Computed values

1. BGe2Si7Sn2 (Cm), distant dopant pair: HSE06 calculated energy gap between occupied and unoccupied states 0.000 eV